Computed values

compound  space group  functional  density of states at the Fermi level [per eV per atom]
Hg  Cmmm, #65  r²SCAN  0.27
TaNbRhCu  Pmmm  r²SCAN  0.72
AlPt2CaGe  P4/nmm, #129  r²SCAN  0.56
GaAuAg14  Amm2, #38  r²SCAN  0.25
InCa5  P4/mmm, #123  r²SCAN  0.72
BaSr5Zn4  P4/mmm  r²SCAN  0.76
Sr6Pt2Ag  P-31m  r²SCAN  0.54
Nb3O  R-3c, #167  r²SCAN  0.62
CuPd2Ca2  C2/c, #15  r²SCAN  0.30
Pd2La2Te  P4/mbm, #127  r2SCAN+rVV10  0.31
CaAs2P  P-1, #2  r²SCAN  0.007
RbCs2P2  C2/c, #15  r2SCAN+rVV10  0.16
AuGeTe3  C2/m, #12  r2SCAN+rVV10  0.28
Ba2RhPdZn6  Fm-3m  r²SCAN  0.31
VTl3Br7  C2, #5  r2SCAN+U+rVV10  0.11
Ca2AlRhO6  P21/c  r²SCAN  0.33
CrCoS2  P-4m2, #115  r2SCAN+rVV10  0.24
ZnAg4  I4/m, #87  r²SCAN  0.26
RuLa2B10  Pbam, #55  r²SCAN  0.093
RhLa4Sb  C2/c, #15  r²SCAN  0.72
Ga2RhCoFe2Ti2  P-4m2, #115  r²SCAN  0.057
Ag7SrF12  Cm, #8  r²SCAN  0.094
Rh4Ag3SrO12  Im-3, #204  r²SCAN  0.34
Fe  Fd-3m, #227  r²SCAN  0.21
TiNiLa2S5  Cmc2_1, #36  r²SCAN  0.036
ZrTi4N6  Cmcm  r²SCAN  0.35
ZrTa2P  Cmcm  r²SCAN  0.41
Y8CSe4S3  R-3m, #166  r²SCAN  0.32
MnTb3B7  Cmcm, #63  r²SCAN  0.21
AgMoHf  P4/nmm, #129  r²SCAN  0.44
GaRu2Sc8  Imm2, #44  r²SCAN  0.73
PtNiSb  P2_1/m, #11  r²SCAN  0.33